Computed values

C-doped Cu Σ19(116) grain boundary (interstitial site 1 + large-volume substitutional site); r²SCAN; segregation energy per defect -1.45 eV; E_GB -0.378 J/m2; grain boundary excess volume 0.603 Å; grain boundary specific resistivity 0.3856 fΩ m²
Cu Σ5(310) GB + 3 O_i (sites 1, 2, 3); r²SCAN; segregation energy per defect -1.21 eV; E_GB -1.92 J/m2; grain boundary excess volume 1.48 Å
Σ5(310) molybdenum grain boundary with oxygen occupying interstitial position 1; r²SCAN; segregation energy per defect -1.89 eV; E_GB -0.0928 J/m2; grain boundary excess volume 0.450 Å; grain boundary specific resistivity 1.307 fΩ m²
Cu Σ7(123) GB with a monovacancy at the expanded site (3× supercell); PET-MAD (a learned potential); segregation energy per defect -0.886 eV; E_GB 0.99 J/m2; grain boundary excess volume 0.279 Å
Ru (11-21) GB + P interstitial (site #1); PET-MAD (a learned potential); segregation energy per defect -0.0309 eV; E_GB 0.657 J/m2; grain boundary excess volume 0.811 Å
a Σ17(530) grain boundary in Cu with C in hole 3 and its roomy atom taken out and S for its tight atom; PET-MAD (a learned potential); segregation energy per defect -0.749 eV; E_GB 0.45 J/m2; grain boundary excess volume 0.870 Å
(20-21) grain boundary in Ru with a vacancy at the tight site in a 2-fold supercell; PET-MAD (a learned potential); segregation energy per defect 0.23 eV; E_GB 1.65 J/m2; grain boundary excess volume 0.297 Å
Σ5(310) grain boundary in cobalt with one boron atom in interstice 1 and another replacing the host atom at the tight site; PET-OMATPES (a learned potential); segregation energy per defect -1.78 eV; E_GB -1.47 J/m2; grain boundary excess volume 0.541 Å
a Σ5(210) grain boundary in Rh with P in hole 1 and Si for its tight atom; PET-MAD (a learned potential); segregation energy per defect -1.43 eV; E_GB -1.47 J/m2; grain boundary excess volume 1.58 Å
(20-23) grain boundary in ruthenium where C occupies void 1, S replaces the host atom at the spacious site and the compressed lattice site is vacant; r2SCAN (our DFT code, on a learned potential's structure, coarse mesh); segregation energy per defect -1.82 eV; E_GB 0.517 J/m2
Σ3(111) grain boundary in Mo with C in hole 1 and O in hole 3 and S for its tight atom; PET-MAD (a learned potential); segregation energy per defect -1.10 eV; grain boundary excess volume 1.67 Å
Σ11(113) GB in Ir with interstitial C at site 1; r2SCAN (VASP, on a learned potential's structure, mesh ang: 32); segregation energy per defect -0.53 eV; E_GB -0.105 J/m2
Σ3(112) grain boundary in Mo with O at interstitial site 2 and substitutional S at the tight site; PET-MAD (a learned potential); segregation energy per defect -1.80 eV; grain boundary excess volume 1.75 Å
Ru (10-11) grain boundary with interstitial O at site 1 and substitutional S at the loose site; PET-MAD (a learned potential); segregation energy per defect -1.16 eV; E_GB -2.41 J/m2; grain boundary excess volume 1.83 Å
a Σ5(310) grain boundary in Mo with O in hole 1 and C in hole 3 and C for its tight atom; LDA (Quantum ESPRESSO, on a learned potential's structure); segregation energy per defect -1.74 eV
S-doped Mo Σ3(112) GB (substitution at the open site, 2-fold cell); PET-MAD (a learned potential); segregation energy per defect -0.856 eV; E_GB 0.0224 J/m2; grain boundary excess volume 0.541 Å
Ru (11-23) GB + O interstitial (site #1); PET-MAD (a learned potential, grain ang: 16, relaxed ang: 12); segregation energy per defect -1.74 eV; E_GB 0.6 J/m2; grain boundary excess volume 0.421 Å
Σ5(210) boundary in molybdenum with C occupying interstice 3 and S replacing the tightly packed host atom; r²SCAN; segregation energy per defect -2.32 eV; E_GB -1.10 J/m2; grain boundary excess volume 1.01 Å; grain boundary specific resistivity 1.350 fΩ m²
a Σ27(552) grain boundary in Mo, second form, with its tight atom taken out; PET-MAD (a learned potential); segregation energy per defect -2.89 eV; E_GB 1.98 J/m2; grain boundary excess volume 0.239 Å
Σ5(310) copper grain boundary with sulfur occupying interstitial position 1; PET-MAD (a learned potential); segregation energy per defect -0.522 eV; E_GB 0.532 J/m2; grain boundary excess volume 0.872 Å
a Σ5(210) grain boundary in Cu with Si in hole 1; r2SCAN (our DFT code, relaxing); segregation energy per defect -0.408 eV; E_GB 0.546 J/m2; grain boundary excess volume 1.02 Å; grain boundary specific resistivity 0.5644 fΩ m²
Ru (11-21) grain boundary with interstitial S at sites 1 and 2 and substitutional S at both the loose and tight sites; PET-MAD (a learned potential); segregation energy per defect -1.01 eV; E_GB -2.41 J/m2; grain boundary excess volume 2.85 Å
a (20-21) grain boundary in Ru with O in hole 1 and C in hole 3 and F for its roomy atom; PET-MAD (a learned potential); segregation energy per defect -1.41 eV; grain boundary excess volume 1.20 Å
a Σ5(210) grain boundary in Rh with N for its tight atom; PET-MAD (a learned potential); segregation energy per defect -0.721 eV; E_GB 0.656 J/m2; grain boundary excess volume 0.554 Å